A free-standing 0.65 nm thick (0001) film of Os [P63/mmc] (3 atomic layers, with 7.7 F atoms/nm² adsorbed in an ordered layer on the top face) was studied in DFT-r2SCAN (remark: not checked against measurements), where its adsorption energy per F atom (against ½ F2, negative if bound, without zero-point energy) equals -3.03 eV. Within PBEsol on rescaled r2SCAN geometries, a suspended (0001)-oriented film, 0.72 nm in thickness, of TaN [P6̄m2] (5-atomic-layer slab, Ta termination on both surfaces, ordered F overlayer adsorbed on the upper one at a coverage of 6.7 atoms/nm²) (remark: not checked against measurements) is found to have an adsorption energy per F atom (against ½ F2, negative if bound, without zero-point energy) of -4.91 eV. A suspended (110)-oriented film, 0.7 nm in thickness, of Nb [Im3̄m] (slab of 3 atomic layers, ordered F adlayer (6.4 atoms/nm²) on the top surface) was studied in RPBE on rescaled r2SCAN geometries (remark: not checked against measurements), where its adsorption energy per F atom (against ½ F2, negative if bound, without zero-point energy) equals -4.39 eV. A free-standing 1.13 nm thick (11-20) film of MoP [P-6m2] (7 atomic layers, with 5.6 F atoms/nm² adsorbed in an ordered layer on the top face) was studied in DFT-r2SCAN (remark: not checked against measurements; magnetic here, unlike the bulk, perhaps spuriously), where its adsorption energy per F atom (against ½ F2, negative if bound, without zero-point energy) equals -4.21 eV.